Calculations on the neutral H<sub>i</sub> defect in MgO<sub>2</sub>Zn (space group P3m1, No. 156) (under -1.5% of biaxial strain in the (0001) plane, 36-atom cell, from the pure elements) with GGA-PBEsol yield a defect formation energy of 1.64 eV.

Calculations on a neutral Ga vacancy in GaAlP2 (space group P3m1) (36-atom cell, from the pure elements) with GGA-PBEsol (remark: doubtful) yield a defect formation energy of 4.37 eV.

With GGA-PBEsol, we obtain for the neutral Vac<sub>Si</sub> defect in O<sub>6</sub>Si<sub>2</sub>Ti (space group C222, No. 21) (36-atom cell, from the pure elements) (remark: doubtful) a defect formation energy of 13.34 eV.

Calculations on the neutral Vac<sub>Se</sub> defect (site 3 of 3) in Cd<sub>2</sub>SSe (space group P3m1, No. 156) (36-atom cell, from the pure elements) with GGA-PBEsol yield a defect formation energy of 2.63 eV.

Calculations on the neutral Vac<sub>Br</sub> defect in BrCl<sub>2</sub>K<sub>3</sub> (space group P-3m1, No. 164) (36-atom cell, from the pure elements) with MACE-MPA-0 (machine-learned potential) yield a defect formation energy of 2.87 eV.

With GGA-PBE, we obtain for the neutral Ni<sub>Co</sub> defect (site 1 of 2) in Co<sub>3</sub>NiSi<sub>8</sub> (space group I4/mmm, No. 139) (24-atom cell, from the pure elements) a defect formation energy of 0.13 eV.

With PET-OMat-S (machine-learned potential), we obtain for a neutral Y vacancy in YScO3 (space group R3c) (30-atom cell, from the pure elements) a defect formation energy of 12.73 eV.

With GGA-PBE, we obtain for a neutral O vacancy (6-fold site) in Sr2ScVO6 (space group I4/m) (30-atom cell, from the pure elements) a defect formation energy of 3.65 eV.

Calculations on the neutral Si<sub>W</sub> defect in tetragonal tungsten silicide (27-atom cell, W-rich) with AM05 (remark: doubtful: it includes the strain energy of another functional's geometry) yield a defect formation energy of 5.26 eV.

Calculations on a neutral Ge-on-Sn antisite (site 4 of 4) in Sn4GeSeTe4 (space group Cm) (30-atom cell, from the pure elements) with GGA-PBEsol yield a defect formation energy of 0.46 eV.

With GGA-PBEsol, we obtain for the neutral Vac<sub>Si</sub> defect in Ge<sub>3</sub>Ru<sub>4</sub>Si (space group R3, No. 146) (32-atom cell, from the pure elements) a defect formation energy of 3.23 eV.

With optB88-vdW, we obtain for a neutral W vacancy in TaWTe4 (space group P-6m2) (24-atom cell, from the pure elements) (remark: doubtful: it includes the strain energy of another functional's geometry) a defect formation energy of 1.85 eV.

With DFT-LDA, we obtain for a neutral Mn vacancy in MnBi2Te4 (space group R-3m) (under +3% of biaxial strain in the (0001) plane, 28-atom cell, from the pure elements) (remark: doubtful: it includes the strain energy of another functional's geometry) a defect formation energy of 0.21 eV.

With SevenNet-l3i5 (machine-learned potential), we obtain for a neutral In vacancy in Sc2InN3 (space group P21/m) (24-atom cell, from the pure elements) a defect formation energy of 3.26 eV.

Calculations on a neutral Sr vacancy in SrCaBr4 (space group R-3m) (24-atom cell, from the pure elements) with PW91 (remark: doubtful: it includes the strain energy of another functional's geometry) yield a defect formation energy of 8.02 eV.

Calculations on the neutral Vac<sub>Lu</sub> defect in LuRbSe<sub>2</sub> (space group R-3m, No. 166) (28-atom cell, from the pure elements) with PBE+D3(BJ) (remark: doubtful: it includes the strain energy of another functional's geometry) yield a defect formation energy of 8.31 eV.

Calculations on the neutral Vac<sub>S</sub> defect (next to 3 Ti) in S<sub>2</sub>SnTe<sub>2</sub>Ti (space group P3m1, No. 156) (24-atom cell, from the pure elements) with r²SCAN+D3(BJ) yield a defect formation energy of 3.54 eV.

With rev-vdW-DF2, we obtain for the neutral Vac<sub>W</sub> defect in MoSe<sub>4</sub>W (space group P-6m2, No. 187) (24-atom cell, from the pure elements) a defect formation energy of 4.60 eV.

Calculations on a neutral O vacancy (site 6 of 6) in Hf3ZrO8 (space group Amm2) (24-atom cell, from the pure elements) with GGA-PBEsol (remark: doubtful: it includes the strain energy of another functional's geometry) yield a defect formation energy of 6.49 eV.

With r²SCAN, we obtain for the neutral Vac<sub>P</sub> defect (next to 4 In) in AlIn<sub>2</sub>P<sub>3</sub> (space group P3m1, No. 156) (24-atom cell, from the pure elements) (remark: doubtful) a defect formation energy of 2.74 eV.

With DFT-LDA, we obtain for the neutral Cu<sub>i</sub> defect in cubic zinc monosulfide (32-atom cell, Zn-rich) a defect formation energy of 3.12 eV.

Calculations on a neutral Si-on-Ge antisite in GeSi3 (space group R3m) (28-atom cell, Si-rich) with GGA-PBE yield a defect formation energy of 0.00 eV.

Calculations on the neutral S<sub>Sn</sub> defect (next to 6 S) in S<sub>7</sub>SeSn<sub>4</sub> (space group R3m, No. 160) (24-atom cell, from the pure elements) with GGA-PBE yield a defect formation energy of 3.02 eV.

With GGA-PBEsol, we obtain for a neutral Ru vacancy in RuNiSi2 (space group P21) (32-atom cell, from the pure elements) (remark: doubtful: it includes the strain energy of another functional's geometry) a defect formation energy of 2.21 eV.